Calculations on Al<sub>2</sub>As<sub>4</sub>Ga<sub>5</sub>Sb<sub>3</sub> (R3m, no. 160) ((10-10) plane strained biaxially by -1.5%, remaining dimensions unchanged) with HSE06 yield a theoretical minimum direct energy gap of 0.333 eV, an energy relative to the unstrained structure of 5.948 meV atom⁻¹ and a mean biaxial stress (tension positive) of -2.559 GPa. Calculations on Al<sub>2</sub>BaBi<sub>2</sub>O<sub>7</sub> (R32, no. 155) (under biaxial strain of -0.75% in the (0001) plane) with LDA yield a theoretical minimum direct energy gap of 3.480 eV.